Computed values

rhombohedral Y8SiBi3Te4 (space group R-3m) | r2SCAN+SOC | density of states within about 0.4 eV of the Fermi level 0.359 states/eV per atom
monoclinic Mo7W5 (space group P2/m), vanadium substitutional on Mo (site 4 of 4), 1 out of 14 | r2SCAN | density of states within about 0.4 eV of the Fermi level 0.497 states/eV per atom
MoW2O8 (space group Amm2) | LDA | density of states within about 0.4 eV of the Fermi level 0.306 states/eV per atom
tetragonal Ni15FeMn4 (space group P4/mmm), Al substitutional on Ni (Al_Ni) (site 1 of 6), 3.33% Al substitution | PBEsol | density of states within about 0.4 eV of the Fermi level 1.028 states/eV per atom | spin polarisation near the Fermi level 5.54 % | net spin moment of the cell 44.85 μB | largest spin moment on one atom 3.162 μB
monoclinic WNbS2Se2 (space group Cm), P substitutional on S (P_S) (site 3 of 4), 1 out of 8 | OFR2 | density of states within about 0.4 eV of the Fermi level 0.457 states/eV per atom
trigonal Bi3Sn3Cu4Au2 (space group P3m1), neutral B interstitial (B_i), 36-site supercell | MS-B86bl | density of states within about 0.4 eV of the Fermi level 0.374 states/eV per atom
trigonal TaHf2Se4Te2 (space group P3m1), S substitutional on Te (S_Te) (next to 3 Hf), 1 out of 8 | rVV10 | density of states within about 0.4 eV of the Fermi level 0.336 states/eV per atom
tetragonal Pt3RhSr2Si4 (space group P-4m2), neutral Pt self-interstitial (Pt_i), 30-site supercell | AM05 | density of states within about 0.4 eV of the Fermi level 0.457 states/eV per atom
trigonal NbGe2 (space group P3212), vanadium substitutional on Nb, 1 out of 9 | HSE06 | density of states within about 0.4 eV of the Fermi level 0.298 states/eV per atom
RhCoCu2Al6 (space group P3m1), neutral Co-on-Al antisite (next to 6 Al, 4 Cu and 1 Rh), 30-atom cell | PBEsol | density of states within about 0.4 eV of the Fermi level 0.474 states/eV per atom | spin polarisation near the Fermi level -12.20 % | net spin moment of the cell 1.61 μB | largest spin moment on one atom 1.348 μB
trigonal Sn2In3IrLa3 (space group P31m), neutral missing La atom (V_La), 27-site supercell | N12 | density of states within about 0.4 eV of the Fermi level 0.523 states/eV per atom
MgZr3Ti2 (space group P4/mmm) | HISS | density of states within about 0.4 eV of the Fermi level 0.716 states/eV per atom
monoclinic In8Ag4La (space group C2/m), Pt substitutional on Ag (Pt_Ag) (site 2 of 2), 12.5% Pt substitution | HSE06 | density of states within about 0.4 eV of the Fermi level 0.299 states/eV per atom
hexagonal Mo7TiN8 (space group P-6m2) | SCAN+rVV10 | density of states within about 0.4 eV of the Fermi level 0.387 states/eV per atom
rock salt HfN (space group Fm-3m) | LDA | density of states within about 0.4 eV of the Fermi level 0.293 states/eV per atom
orthorhombic TaMo2VS8 (space group Pmm2), Nb substitutional on Mo (Nb_Mo) (site 2 of 2), 1 out of 4 | LDA | density of states within about 0.4 eV of the Fermi level 0.567 states/eV per atom